Relaxed structures from a DFT study of Si on Ga's site at the Ga core of the 90° Shockley partial in GaSb (F-43m)

They can include metastable forms and reference structures, such as a clean host or a free molecule. Learned potentials proposed many of the starting structures, and made any amorphous part.

The defect in the dipole's cell (Ga287Sb288Si, net moment 1 μB), relaxed in r2SCAN:
576
Lattice="21.2393 -21.3152 0.0118 23.7565 21.3152 -0.032 0 0 17.3492" pbc="T T T"
Sb 22.116 -18.21 0.021
Ga 24.587 -17.309 0.019
Sb 24.481 -14.654 0.012
Sb 16.969 -14.644 0.019
Ga 19.477 -13.754 0.02
Ga 26.944 -13.721 0.006
Sb 11.882 -11.106 0.027
Sb 19.441 -11.09 0.014
Sb 26.911 -11.083 0
Ga 21.95 -10.207 0.009
Sb 21.982 -7.547 0.009
Ga 24.489 -6.657 0.002
Ga 31.897 -6.729 0.009
Ga 9.31 -6.626 0.023
Ga 16.984 -6.65 0.004
Sb 31.928 -4.092 -0.001
Sb 39.187 -4.072 -0.003
Sb 9.214 -3.954 0.024
Sb 17.106 -3.988 -0.001
Sb 24.608 -3.996 0.001
Ga 4.148 -3.104 0.023
Ga 19.658 -3.109 0.002
Ga 27.119 -3.1 -0.01
Sb 20.012 -0.461 0.006
Sb 41.347 -0.466 -0.012
Ga 1.244 0.449 0.038
Ga 38.833 0.394 -0.007
Sb 38.343 3.046 0.015
Sb 22.857 3.104 -0.003
Sb 15.526 3.228 0.011
Ga 25.384 4.009 -0.006
Ga 40.833 4.008 0.003
Ga 18.005 4.061 0
Sb 33.099 6.595 0.019
Sb 18.067 6.691 0.003
Sb 25.503 6.667 -0.003
Ga 28.027 7.545 0.001
Ga 35.631 7.51 0.003
Ga 20.553 7.571 -0.005
Sb 20.573 10.216 -0.001
Sb 28.066 10.21 -0.001
Ga 15.609 11.052 0.018
Ga 23.062 11.111 -0.008
Ga 30.585 11.094 0.013
Sb 23.023 13.765 -0.009
Sb 30.559 13.767 -0.001
Ga 18.043 14.601 -0.01
Ga 25.515 14.656 -0.01
Sb 25.41 17.313 -0.014
Ga 20.391 18.188 -0.008
Ga 34.409 -3.273 0.14
Sb 3.794 -0.446 0.097
Ga 8.568 0.458 0.075
Ga 33.079 3.899 0.059
Sb 15.579 13.686 0.055
Ga 14.972 0.667 0.341
Sb 34.878 -0.711 0.549
Ga 12.683 0.677 1.321
Sb 13.225 -3.851 1.997
Sb 11.882 3.152 2.026
Sb 30.629 -11.104 2.136
Ga 13.17 -6.547 2.094
Ga 15.858 -3.048 2.144
Sb 37.512 -0.57 2.064
Sb 31.077 -0.502 2.117
Ga 26.277 0.456 2.097
Ga 7.015 4.063 2.139
Ga 14.289 4.156 2.135
Ga 9.417 7.584 2.09
Sb 18.383 -18.2 2.191
Ga 20.869 -17.298 2.191
Sb 20.749 -14.644 2.184
Sb 28.187 -14.617 2.156
Ga 15.655 -13.801 2.19
Ga 23.239 -13.756 2.179
Sb 15.65 -11.11 2.178
Sb 23.197 -11.101 2.174
Ga 33.128 -10.284 2.155
Ga 10.624 -10.17 2.197
Ga 18.174 -10.21 2.186
Ga 25.685 -10.203 2.173
Sb 33.116 -7.661 2.157
Sb 25.71 -7.553 2.17
Sb 10.635 -7.469 2.186
Sb 18.21 -7.536 2.191
Ga 20.738 -6.659 2.181
Ga 28.204 -6.675 2.158
Sb 5.458 -3.97 2.199
Sb 20.863 -3.995 2.187
Sb 28.297 -4.021 2.16
Ga 30.792 -3.159 2.173
Ga 37.997 -3.166 2.173
Ga 23.391 -3.094 2.168
Ga 7.964 -3.025 2.24
Sb 23.723 -0.445 2.156
Ga 18.906 0.45 2.204
Ga 42.527 0.462 2.155
Sb 4.588 3.098 2.176
Sb 19.151 3.104 2.173
Sb 26.638 3.103 2.151
Ga 36.95 3.839 2.184
Ga 21.648 4.005 2.168
Ga 29.212 3.961 2.157
Sb 29.298 6.637 2.161
Sb 36.887 6.554 2.166
Sb 21.764 6.66 2.164
Sb 14.355 6.762 2.166
Ga 31.845 7.497 2.202
Ga 16.85 7.569 2.172
Ga 24.264 7.563 2.164
Sb 16.855 10.199 2.182
Sb 24.305 10.222 2.164
Sb 31.869 10.195 2.179
Ga 19.331 11.098 2.167
Ga 26.811 11.115 2.165
Sb 19.288 13.743 2.165
Sb 26.788 13.778 2.163
Ga 21.764 14.64 2.161
Ga 29.296 14.68 2.17
Sb 21.654 17.289 2.153
Ga 24.122 18.194 2.152
Sb 23.793 20.853 2.161
Ga 35.586 -6.788 2.257
Sb 35.569 -4.162 2.322
Sb 16.415 -0.435 2.253
Ga 5.096 0.459 2.253
Sb 34.297 2.986 2.27
Sb 7.694 -0.359 2.421
Ga 33.547 0.412 2.523
Sb 12.656 -0.383 3.855
Ga 12.07 -2.977 4.224
Ga 38.787 0.442 4.205
Ga 10.667 4.114 4.223
Sb 10.659 6.74 4.245
Sb 24.48 -14.656 4.347
Ga 26.955 -13.763 4.34
Sb 19.447 -11.098 4.348
Sb 26.906 -11.119 4.335
Ga 29.389 -10.253 4.311
Ga 14.39 -10.158 4.333
Ga 21.954 -10.214 4.344
Sb 21.986 -7.555 4.343
Sb 29.383 -7.621 4.322
Sb 14.407 -7.461 4.305
Ga 31.882 -6.843 4.322
Ga 24.488 -6.657 4.338
Sb 31.888 -4.229 4.316
Sb 24.605 -4.002 4.333
Sb 39.217 -4.049 4.343
Ga 27.11 -3.11 4.326
Sb 27.379 -0.457 4.309
Sb 41.335 -0.462 4.313
Ga 29.871 0.436 4.25
Ga 1.259 0.457 4.337
Sb 15.437 3.101 4.275
Sb 22.867 3.105 4.333
Sb 38.339 3.082 4.342
Sb 8.205 3.228 4.329
Ga 17.924 3.989 4.332
Ga 25.396 4.005 4.322
Ga 40.844 4.006 4.323
Sb 18.037 6.641 4.337
Sb 25.516 6.67 4.326
Ga 20.526 7.538 4.331
Ga 35.631 7.501 4.338
Ga 13.131 7.606 4.334
Ga 28.041 7.559 4.324
Sb 13.123 10.227 4.335
Sb 20.56 10.19 4.33
Sb 28.088 10.232 4.327
Ga 23.048 11.095 4.333
Ga 30.611 11.139 4.337
Sb 23.012 13.75 4.33
Sb 30.619 13.829 4.331
Ga 18.055 14.621 4.34
Ga 25.502 14.641 4.329
Sb 25.389 17.296 4.323
Ga 20.424 18.199 4.326
Sb 22.124 -18.206 4.359
Ga 24.596 -17.305 4.359
Sb 16.976 -14.648 4.353
Ga 19.483 -13.759 4.351
Sb 11.881 -11.111 4.359
Ga 16.954 -6.608 4.357
Ga 9.385 -6.506 4.362
Sb 17.042 -3.936 4.367
Sb 9.411 -3.795 4.365
Ga 4.116 -3.119 4.356
Ga 19.616 -3.085 4.35
Sb 3.771 -0.459 4.355
Sb 19.979 -0.438 4.429
Ga 15.141 0.431 4.389
Ga 22.529 0.456 4.361
Sb 30.438 3.054 4.352
Ga 33.067 3.878 4.444
Sb 33.095 6.58 4.398
Ga 15.622 11.048 4.357
Sb 15.605 13.674 4.387
Ga 34.307 -3.292 4.494
Ga 8.792 0.664 4.703
Sb 33.847 -0.696 4.987
Ga 11.076 0.66 5.691
Sb 31.193 -0.661 6.252
Sb 37.723 -0.486 6.423
Sb 11.825 3.145 6.364
Ga 9.426 7.582 6.432
Sb 18.37 -18.205 6.53
Ga 20.861 -17.307 6.53
Sb 20.744 -14.65 6.524
Sb 28.189 -14.61 6.522
Ga 23.237 -13.765 6.519
Ga 15.702 -13.74 6.517
Sb 15.67 -11.065 6.502
Sb 23.192 -11.109 6.515
Sb 30.634 -11.098 6.479
Ga 10.622 -10.172 6.526
Ga 18.193 -10.195 6.513
Ga 25.681 -10.218 6.504
Ga 33.12 -10.243 6.513
Sb 25.7 -7.569 6.506
Sb 33.114 -7.619 6.519
Sb 10.632 -7.474 6.527
Sb 18.225 -7.533 6.508
Ga 20.749 -6.656 6.509
Ga 28.195 -6.707 6.495
Ga 13.164 -6.553 6.496
Sb 28.264 -4.064 6.496
Sb 5.429 -4.007 6.515
Sb 20.871 -3.998 6.505
Sb 13.212 -3.86 6.481
Ga 30.754 -3.256 6.463
Ga 37.976 -3.151 6.5
Ga 7.92 -3.055 6.512
Ga 23.399 -3.099 6.502
Sb 23.736 -0.451 6.519
Ga 26.244 0.476 6.492
Ga 42.568 0.462 6.468
Sb 4.593 3.113 6.515
Sb 19.122 3.092 6.506
Sb 26.617 3.119 6.501
Ga 14.308 4.012 6.458
Ga 21.635 3.99 6.497
Ga 29.173 4.001 6.49
Ga 37.05 3.988 6.526
Ga 7.035 4.071 6.522
Sb 14.335 6.659 6.48
Sb 21.756 6.651 6.5
Sb 29.281 6.666 6.502
Sb 36.951 6.657 6.508
Ga 16.821 7.534 6.504
Ga 24.262 7.547 6.495
Ga 31.821 7.536 6.533
Sb 16.845 10.174 6.522
Sb 24.301 10.206 6.498
Sb 31.86 10.22 6.513
Ga 19.328 11.07 6.499
Ga 26.807 11.094 6.498
Sb 19.299 13.715 6.494
Sb 26.775 13.756 6.495
Ga 21.768 14.643 6.501
Ga 29.279 14.649 6.494
Sb 21.667 17.297 6.497
Ga 24.138 18.204 6.499
Sb 23.862 20.87 6.503
Ga 35.603 -6.79 6.563
Sb 35.578 -4.162 6.615
Ga 15.803 -3.004 6.557
Sb 7.336 -0.439 6.619
Ga 4.859 0.452 6.567
Ga 18.659 0.454 6.586
Sb 34.53 3.052 6.615
Sb 16.05 -0.344 6.744
Ga 35.279 0.478 6.877
Sb 11.075 -0.408 8.202
Ga 30.125 0.442 8.518
Ga 10.677 4.101 8.538
Ga 29.413 -10.207 8.65
Sb 14.436 -7.502 8.65
Sb 39.21 -4.093 8.65
Ga 11.709 -3 8.55
Sb 27.538 -0.458 8.589
Sb 41.401 -0.463 8.644
Ga 38.909 0.427 8.573
Sb 30.475 3.085 8.628
Sb 10.649 6.723 8.599
Ga 13.134 7.565 8.641
Sb 13.128 10.189 8.65
Sb 22.125 -18.208 8.702
Ga 24.596 -17.307 8.693
Sb 24.491 -14.651 8.688
Sb 16.973 -14.638 8.691
Ga 19.481 -13.75 8.692
Ga 26.956 -13.721 8.681
Sb 11.88 -11.097 8.7
Sb 19.443 -11.087 8.687
Sb 26.923 -11.079 8.676
Ga 14.4 -10.186 8.677
Ga 21.951 -10.205 8.682
Sb 29.43 -7.563 8.664
Sb 21.983 -7.546 8.682
Ga 24.49 -6.655 8.675
Ga 31.923 -6.7 8.681
Ga 9.302 -6.623 8.695
Ga 16.978 -6.644 8.68
Sb 31.97 -4.051 8.675
Sb 9.214 -3.957 8.697
Sb 17.096 -3.982 8.672
Sb 24.609 -3.995 8.673
Ga 4.153 -3.105 8.701
Ga 19.648 -3.105 8.678
Ga 27.12 -3.099 8.659
Sb 19.989 -0.457 8.684
Ga 1.272 0.454 8.745
Ga 22.509 0.459 8.664
Sb 8.269 3.105 8.655
Sb 22.852 3.105 8.671
Sb 38.353 3.058 8.686
Sb 15.514 3.234 8.672
Ga 33.082 3.902 8.724
Ga 25.38 4.009 8.668
Ga 40.846 4.016 8.674
Ga 17.996 4.057 8.675
Sb 33.099 6.598 8.689
Sb 18.067 6.69 8.674
Sb 25.5 6.667 8.671
Ga 28.024 7.544 8.675
Ga 35.628 7.521 8.672
Ga 20.552 7.57 8.669
Sb 20.574 10.216 8.673
Sb 28.063 10.209 8.674
Ga 15.613 11.053 8.69
Ga 23.063 11.108 8.668
Ga 30.581 11.094 8.685
Sb 15.587 13.686 8.726
Sb 23.026 13.763 8.67
Sb 30.555 13.765 8.672
Ga 18.058 14.584 8.657
Ga 25.518 14.654 8.668
Sb 25.415 17.311 8.667
Ga 20.408 18.186 8.663
Ga 34.474 -3.262 8.83
Sb 3.811 -0.447 8.802
Ga 8.607 0.43 8.753
Ga 14.943 0.678 9.037
Sb 34.999 -0.68 9.311
Ga 12.639 0.697 10.017
Sb 37.613 -0.652 10.61
Sb 13.216 -3.834 10.69
Sb 11.878 3.184 10.68
Sb 28.192 -14.629 10.833
Ga 23.241 -13.754 10.85
Sb 15.65 -11.107 10.849
Sb 23.199 -11.099 10.846
Sb 30.628 -11.099 10.815
Ga 33.128 -10.286 10.828
Ga 25.688 -10.201 10.844
Sb 33.115 -7.662 10.832
Sb 25.715 -7.55 10.841
Ga 28.209 -6.671 10.829
Ga 13.166 -6.535 10.784
Sb 28.303 -4.016 10.828
Ga 38.006 -3.265 10.839
Ga 30.8 -3.152 10.845
Ga 15.855 -3.05 10.825
Ga 23.391 -3.094 10.839
Sb 31.092 -0.494 10.772
Sb 23.723 -0.445 10.826
Ga 26.277 0.457 10.766
Ga 42.513 0.468 10.837
Sb 19.148 3.103 10.846
Sb 26.637 3.103 10.823
Ga 36.934 3.852 10.843
Ga 7.027 4.045 10.789
Ga 21.647 4.005 10.844
Ga 29.213 3.959 10.829
Ga 14.293 4.165 10.8
Sb 29.298 6.636 10.834
Sb 36.884 6.564 10.834
Sb 21.762 6.661 10.841
Sb 14.357 6.77 10.837
Ga 9.415 7.59 10.764
Ga 16.854 7.569 10.843
Ga 24.263 7.562 10.841
Sb 24.305 10.221 10.841
Ga 19.333 11.096 10.843
Ga 26.811 11.114 10.841
Sb 19.29 13.741 10.844
Sb 26.79 13.778 10.84
Ga 21.765 14.639 10.838
Ga 29.299 14.68 10.845
Sb 21.652 17.29 10.833
Ga 24.121 18.194 10.83
Sb 23.78 20.853 10.847
Sb 18.387 -18.194 10.865
Ga 20.874 -17.294 10.866
Sb 20.75 -14.641 10.857
Ga 15.655 -13.798 10.86
Ga 10.623 -10.166 10.871
Ga 18.173 -10.21 10.858
Sb 10.634 -7.466 10.858
Sb 18.21 -7.536 10.863
Ga 35.592 -6.817 10.935
Ga 20.738 -6.659 10.853
Sb 5.461 -3.968 10.877
Sb 20.863 -3.996 10.856
Ga 7.968 -3.023 10.909
Sb 16.39 -0.435 10.94
Ga 18.889 0.45 10.891
Sb 34.286 3.003 10.947
Sb 4.594 3.097 10.854
Ga 31.843 7.501 10.872
Sb 16.857 10.199 10.855
Sb 31.868 10.198 10.851
Sb 35.564 -4.19 11.019
Ga 5.116 0.46 10.954
Sb 7.727 -0.353 11.114
Ga 33.553 0.428 11.216
Sb 12.629 -0.359 12.604
Ga 12.039 -2.985 12.921
Sb 41.225 -0.465 12.943
Ga 29.886 0.43 12.921
Ga 38.642 0.44 12.919
Sb 15.442 3.108 12.94
Ga 10.662 4.127 12.858
Sb 10.659 6.748 12.924
Sb 22.125 -18.204 13.034
Ga 24.596 -17.3 13.029
Sb 16.967 -14.655 13.024
Sb 24.476 -14.653 13.02
Ga 19.477 -13.764 13.024
Ga 26.952 -13.763 13.008
Sb 11.881 -11.112 13.032
Sb 19.444 -11.102 13.02
Sb 26.904 -11.119 13.008
Ga 29.386 -10.252 12.989
Ga 14.392 -10.164 13.008
Ga 21.952 -10.217 13.015
Sb 21.987 -7.558 13.013
Sb 29.38 -7.621 12.998
Sb 14.412 -7.467 12.98
Ga 31.88 -6.847 12.998
Ga 24.489 -6.658 13.008
Ga 16.959 -6.614 13.031
Ga 9.385 -6.523 13.039
Sb 31.879 -4.232 12.99
Sb 39.205 -4.062 13.044
Sb 24.606 -4.002 13.002
Sb 17.051 -3.941 13.038
Sb 9.397 -3.811 13.041
Ga 4.114 -3.12 13.031
Ga 19.625 -3.088 13.024
Ga 27.111 -3.108 12.993
Sb 3.756 -0.461 13.032
Sb 27.387 -0.455 12.974
Ga 1.24 0.457 13.021
Ga 22.539 0.455 13.033
Sb 22.87 3.106 13.006
Sb 30.437 3.053 13.026
Sb 38.314 3.089 13.002
Sb 8.209 3.239 13.01
Ga 17.934 3.991 13.009
Ga 25.399 4.004 12.996
Ga 40.836 3.999 12.992
Sb 18.036 6.642 13.012
Sb 25.517 6.668 13.001
Ga 20.526 7.54 13.009
Ga 35.629 7.501 13.014
Ga 13.135 7.604 13.006
Ga 28.042 7.556 12.998
Sb 13.121 10.223 13.011
Sb 20.558 10.191 13.009
Sb 28.088 10.23 13.002
Ga 15.622 11.035 13.033
Ga 23.047 11.095 13.01
Ga 30.612 11.134 13.012
Sb 23.009 13.751 13.009
Sb 30.618 13.824 13.006
Ga 18.05 14.606 13.022
Ga 25.5 14.641 13.005
Sb 25.385 17.296 13.001
Ga 20.403 18.199 12.997
Sb 19.989 -0.442 13.1
Ga 15.147 0.448 13.091
Ga 33.057 3.895 13.123
Sb 33.09 6.591 13.07
Sb 15.602 13.658 13.07
Ga 34.295 -3.294 13.179
Ga 8.806 0.692 13.416
Sb 33.8 -0.699 13.648
Si 11.096 0.696 14.424
Sb 31.173 -0.678 14.941
Sb 11.803 3.152 15.018
Sb 13.232 -3.876 15.142
Ga 30.737 -3.274 15.14
Ga 42.469 0.449 15.134
Ga 14.334 3.985 15.14
Ga 9.422 7.578 15.112
Sb 18.354 -18.207 15.201
Ga 20.85 -17.311 15.2
Sb 20.734 -14.654 15.198
Sb 28.182 -14.603 15.194
Ga 23.228 -13.768 15.193
Ga 15.701 -13.748 15.193
Sb 15.673 -11.075 15.173
Sb 23.185 -11.112 15.189
Sb 30.63 -11.104 15.156
Ga 10.625 -10.181 15.203
Ga 18.194 -10.201 15.187
Ga 25.674 -10.221 15.176
Ga 33.117 -10.25 15.189
Sb 25.693 -7.572 15.178
Sb 33.105 -7.628 15.195
Sb 10.635 -7.482 15.204
Sb 18.231 -7.538 15.181
Ga 35.593 -6.8 15.24
Ga 20.754 -6.66 15.182
Ga 28.186 -6.711 15.169
Ga 13.17 -6.571 15.172
Sb 28.247 -4.068 15.169
Sb 5.425 -4.01 15.19
Sb 20.879 -4.002 15.177
Ga 37.945 -3.151 15.193
Ga 7.92 -3.071 15.187
Ga 23.406 -3.101 15.175
Ga 15.824 -3.01 15.23
Sb 23.749 -0.453 15.188
Sb 37.641 -0.49 15.156
Ga 4.861 0.462 15.223
Ga 26.259 0.473 15.164
Sb 4.589 3.119 15.188
Sb 19.13 3.093 15.182
Sb 26.62 3.117 15.175
Ga 21.642 3.991 15.172
Ga 29.174 3.998 15.166
Ga 37.037 3.98 15.21
Ga 7.027 4.083 15.2
Sb 14.319 6.639 15.157
Sb 21.759 6.652 15.175
Sb 29.283 6.664 15.177
Sb 36.949 6.65 15.182
Ga 16.813 7.518 15.182
Ga 24.264 7.547 15.17
Ga 31.822 7.536 15.212
Sb 16.838 10.161 15.201
Sb 24.302 10.206 15.173
Sb 31.861 10.219 15.19
Ga 19.32 11.066 15.178
Ga 26.808 11.093 15.172
Sb 19.288 13.714 15.181
Sb 26.776 13.755 15.17
Ga 21.757 14.645 15.175
Ga 29.282 14.645 15.17
Sb 21.65 17.303 15.172
Ga 24.122 18.205 15.169
Sb 23.791 20.867 15.157
Sb 35.554 -4.176 15.297
Sb 7.345 -0.448 15.289
Ga 18.687 0.453 15.26
Sb 34.511 3.066 15.285
Sb 16.083 -0.35 15.419
Ga 35.172 0.48 15.553
Sb 11.05 -0.395 16.854
Ga 11.72 -3.031 17.191
Ga 30.127 0.441 17.209
Ga 10.668 4.073 17.25
Ga 14.404 -10.2 17.349
Ga 29.401 -10.22 17.325
Sb 29.409 -7.581 17.339
Sb 14.446 -7.52 17.32
Sb 27.54 -0.459 17.27
Ga 22.527 0.457 17.335
Sb 8.245 3.123 17.339
Sb 30.473 3.085 17.307
Sb 10.651 6.703 17.27
Ga 13.132 7.558 17.322
Sb 13.124 10.183 17.325
